First-principles data

Compound & Symmetry & Functional & Result \\
\hline
HfTaSe$_{4}$ (hafnium tantalum selenide) & P$\bar{3}$m1, #164 & r2SCAN+D3(BJ) & crystal density 7.947 g/cm^3; mean nearest-neighbour (NN) spacing 2.626 angstrom; lattice parameter a 3.620 angstrom; cell parameter along the c axis 12.43 angstrom; mean distance between the hafnium site and the 6 closest atoms 2.637 angstrom \\
Au$_{4}$MnTe$_{4}$ (gold manganese telluride) & I$\bar{4}$2m, #121 & r²SCAN & crystal density 9.051 g/cm^3; mean nearest-neighbour (NN) spacing 2.685 angstrom; lattice parameter a 6.224 angstrom; cell parameter along the c axis 12.82 angstrom; mean distance between the Au site and its first-shell neighbors 2.748 angstrom \\
AuPbAs (gold lead arsenide) & P2$_{1}$3, #198 & r²SCAN & crystal density 11.13 g/cm^3; mean nearest-neighbour (NN) spacing 2.669 angstrom; lattice parameter a 6.587 angstrom; mean distance between the lead site and the 4 closest atoms 2.874 angstrom \\
AuCuAs2O2Se2 & P-4m2 & r²SCAN & crystal density 7.989 g/cm^3; mean nearest-neighbour (NN) spacing 2.388 angstrom; lattice parameter a 3.675 angstrom; cell parameter along the c axis 9.240 angstrom; mean distance between the arsenic site and the 4 closest atoms 2.137 angstrom \\
MgGeAl$_{2}$In$_{2}$Te$_{8}$ & Cm, #8 & r²SCAN & crystal density 5.353 g/cm^3; mean nearest-neighbour (NN) spacing 2.761 angstrom; lattice parameter a 14.54 angstrom; lattice parameter b 8.532 angstrom; cell parameter along the c axis 8.475 angstrom; conventional unit cell angle β 124.2 deg \\
Sr-Ca-Pd-Al compound SrCaPd$_{2}$Al$_{6}$ & Amm2, #38 & r²SCAN & crystal density 4.114 g/cm^3; mean nearest-neighbour (NN) spacing 2.661 angstrom; lattice parameter a 6.066 angstrom; lattice parameter b 6.067 angstrom; cell parameter along the c axis 11.02 angstrom; mean distance between the palladium site and the 5 closest atoms 2.525 angstrom \\
Sc$_{6}$Zn$_{5}$Si (scandium zinc silicide) & Cmmm, #65 & r²SCAN & crystal density 4.724 g/cm^3; mean nearest-neighbour (NN) spacing 2.826 angstrom; lattice parameter a 4.692 angstrom; lattice parameter b 14.13 angstrom; cell parameter along the c axis 6.624 angstrom; mean distance between the silicon site and the 14 closest atoms 3.082 angstrom \\
Pb$_{2}$SnZnSe$_{4}$ (lead tin zinc selenide) & P4/mmm, #123 & r²SCAN & crystal density 7.080 g/cm^3; mean nearest-neighbour (NN) spacing 2.785 angstrom; lattice parameter a 4.257 angstrom; cell parameter along the c axis 11.83 angstrom; mean distance between the Se site and its first-shell neighbors 2.937 angstrom \\
Zr$_{3}$NbAl$_{2}$C$_{2}$ (zirconium niobium aluminum carbide) & P$\bar{6}$m2, #187 & r²SCAN & crystal density 5.568 g/cm^3; mean nearest-neighbour (NN) spacing 2.447 angstrom; lattice parameter a 3.264 angstrom; cell parameter along the c axis 28.74 angstrom \\
Cr-Ru-Pd compound CrRuPd$_{6}$ & P4/mmm, #123 & GGA-PBEsol & crystal density 11.49 g/cm^3; mean nearest-neighbour (NN) spacing 2.714 angstrom; lattice parameter a 5.435 angstrom; cell parameter along the c axis 3.874 angstrom; mean distance between the ruthenium site and the 12 closest atoms 2.723 angstrom \\
Al$_{3}$InP$_{4}$S$_{12}$Se$_{4}$ & P1, #1 & r²SCAN & crystal density 2.904 g/cm^3; mean nearest-neighbour (NN) spacing 2.122 angstrom; lattice parameter a 8.090 angstrom; lattice parameter b 8.921 angstrom; cell parameter along the c axis 10.01 angstrom; mean distance between the indium site and the 4 closest atoms 2.513 angstrom \\
Co-Ag compound Co$_{2}$Ag$_{3}$ & R$\bar{3}$m, #166 & r²SCAN & crystal density 9.771 g/cm^3; mean nearest-neighbour (NN) spacing 2.740 angstrom; lattice parameter a 2.740 angstrom; cell parameter along the c axis 34.62 angstrom; mean distance between the cobalt site and the 12 closest atoms 2.748 angstrom \\
Ti$_{7}$AlN$_{2}$ (titanium aluminum nitride) & Fm$\bar{3}$m, #225 & r²SCAN & crystal density 4.572 g/cm^3; mean nearest-neighbour (NN) spacing 2.240 angstrom; lattice parameter a 8.275 angstrom; mean distance between the aluminum site and the 12 closest atoms 2.926 angstrom \\
Ti-Ru-In compound Ti$_{3}$Ru$_{2}$In$_{3}$ & P$\bar{6}$2m, #189 & r²SCAN & crystal density 8.120 g/cm^3; mean nearest-neighbour (NN) spacing 2.733 angstrom; lattice parameter a 7.276 angstrom; cell parameter along the c axis 3.079 angstrom; mean distance between the ruthenium site and the 11 closest atoms 2.790 angstrom \\
MnRuI6 & C2/m & r2SCAN+rVV10 & crystal density 5.584 g/cm^3; mean nearest-neighbour (NN) spacing 2.701 angstrom; lattice parameter a 6.978 angstrom; lattice parameter b 12.04 angstrom; cell parameter along the c axis 6.956 angstrom; conventional unit cell angle β 111.0 deg \\
InGe2 & I4/mmm & GGA-PBEsol & crystal density 6.863 g/cm^3; mean nearest-neighbour (NN) spacing 2.940 angstrom; lattice parameter a 3.154 angstrom; cell parameter along the c axis 12.65 angstrom; mean distance between the germanium site and the 12 closest atoms 3.061 angstrom \\